Computed values

TiHfNiAu (P4mm, #99) (cell parameters taken from TiTaNiAu) was studied in DFT-PBEsol, where its resistivity at 300 K equals 15.6 μΩ cm.

CuPt2Si (C2/m, #12) was studied in DFT-PBEsol, where its resistivity at 300 K equals 17.1 μΩ cm.

W3Cu (Immm) was studied in DFT (r2SCAN), where its resistivity at 300 K equals 28.0 μΩ cm.

Within DFT (r2SCAN), CaTaIr2Al (I-4m2, #119) (cell parameters taken from CaZrIr2Al) is found to have a resistivity at 300 K of 46.0 μΩ cm.

TaNiCu (P-6m2, #187) was studied in DFT-PBEsol, where its resistivity at 300 K equals 24.5 μΩ cm.

Within DFT-PBEsol, Y2HfP3 (P-3m1, #164) is found to have a resistivity at 300 K of 20.5 μΩ cm.

Within DFT-PBEsol, ZrCoGe2 (P4/nmm, #129) is found to have a resistivity at 300 K of 21.3 μΩ cm.

Within DFT (r2SCAN), Zr4B2TeSe (P-6m2) is found to have a resistivity at 300 K of 40.3 μΩ cm.

RuCu2Al3 (P4/mmm, #123) was studied in DFT-PBEsol, where its resistivity at 300 K equals 7.6 μΩ cm.

Within DFT-PBEsol, CaGa3Al4 (P4/mmm, #123) is found to have a resistivity at 300 K of 22.0 μΩ cm.

Within DFT-PBEsol, Zr4PtGa (I422, #97) is found to have a resistivity at 300 K of 95.0 μΩ cm.

VB (I41/amd, #141) was studied in DFT (r2SCAN), where its resistivity at 300 K equals 13.3 μΩ cm. In experiments on VB (CrB type, Cmcm), the resistivity is 35 μΩ cm.

Within DFT (r2SCAN), VMoSi (Ima2, #46) is found to have a resistivity at 300 K of 52.0 μΩ cm.

Hf2RuCu (P4/mmm) was studied in DFT-PBEsol, where its resistivity at 300 K equals 33.2 μΩ cm.

BaCa2Mg (Fm-3m) was studied in DFT (r2SCAN) (remark: doubtful: two programs disagree under PBEsol), where its resistivity at 300 K equals 47.2 μΩ cm.

Ta2RhPd (P4/mmm) was studied in DFT-PBEsol, where its resistivity at 300 K equals 18.5 μΩ cm.

MoSi (Cmcm, #63) was studied in DFT-PBEsol, where its resistivity at 300 K equals 21.1 μΩ cm.

ZrNb2Mo3 (P4/mmm) (on the lattice of TiNb2Mo3) was studied in DFT (r2SCAN), where its resistivity at 300 K equals 8.7 μΩ cm.

Cu2Pt (Cmcm, #63) was studied in DFT-PBEsol, where its resistivity at 300 K equals 3.5 μΩ cm.

Within DFT (r2SCAN), fcc Cu (biaxial ε_∥ = +1%, (110) plane) is found to have a resistivity at 300 K of 1.7 μΩ cm. In the lab, unstrained Cu (fcc, Fm-3m) shows a resistivity of 1.7 μΩ cm (bulk).

Within DFT (r2SCAN), HfNb2C2 (Immm, #71) is found to have a resistivity at 300 K of 17.2 μΩ cm.

Within DFT-PBEsol, Mg5Ti3 (I4/mmm, #139) is found to have a resistivity at 300 K of 62.9 μΩ cm.

Within DFT (r2SCAN), CdLaY (Cmcm, #63) is found to have a resistivity at 300 K of 81.5 μΩ cm.

HfNb2Ti3N6 (P312, #149) (cell parameters taken from HfNb2Mo3N6) was studied in DFT-PBEsol, where its resistivity at 300 K equals 24.9 μΩ cm.

ScGeS (P4/nmm, #129) was studied in DFT (r2SCAN), where its resistivity at 300 K equals 22.5 μΩ cm.

Within DFT (r2SCAN), V4C2SSe (P-6m2) is found to have a resistivity at 300 K of 53.4 μΩ cm.

Ti2GeSi (Amm2, #38) was studied in DFT (r2SCAN), where its resistivity at 300 K equals 23.4 μΩ cm.

Hf2ZnCd (P4/mmm) was studied in DFT-PBEsol, where its resistivity at 300 K equals 24.2 μΩ cm.

Mg3Au2In (P4/mmm, #123) was studied in DFT-PBEsol, where its resistivity at 300 K equals 7.5 μΩ cm.

Ta2WMo (P4/mmm, #123) was studied in DFT-PBEsol, where its resistivity at 300 K equals 4.8 μΩ cm.

ScRu2P2 (I4/mmm, #139) was studied in DFT-PBEsol, where its resistivity at 300 K equals 19.1 μΩ cm.

Within DFT (r2SCAN), WNb2Al (P4/mmm, #123) is found to have a resistivity at 300 K of 33.6 μΩ cm.